{"formula": "clean (10-10) surface of InN", "case": "reaction Mg(C5H5)2(g) → MgC5H5* + C5H5* (dissociative adsorption; MgC5H5 goes to the N atom and C5H5 to the In atom) at two bonded surface atoms (bare In and bare N), 1.61 nm² cell", "xc": "r²SCAN+rVV10", "Mg-N bond length of the newly formed bond in the product [Å]": 2.08, "C-In bond length of the newly formed bond in the product [Å]": 2.42}
{"formula": "In0.25Ga0.75N(0001) with co-adsorbed H on surrounding sites", "case": "reaction Mg(C5H5)2(g) + NH2* → NH(MgC5H5)* + C5H6(g) (exchange with a surface group; the two bonds swap partners) at a surface Ga atom, H on three top atoms in four, a neighbouring Ga bears H, 1.11 nm² cell", "xc": "r²SCAN+rVV10", "remark": "one random arrangement of the alloy", "Mg-N bond length of the newly formed bond in the product [Å]": 2.01}
{"formula": "clean (10-10) surface of GaN", "case": "reaction Mg(C5H5)2(g) → MgC5H5* + C5H5* (dissociative adsorption; MgC5H5 goes to the N atom and C5H5 to the Ga atom) at two top atoms that surface each other across a trough (bare Ga and bare N), 1.32 nm² cell", "xc": "r²SCAN+rVV10", "Mg-N bond length of the newly formed bond in the product [Å]": 2.05, "C-Ga bond length of the newly formed bond in the product [Å]": 2.26}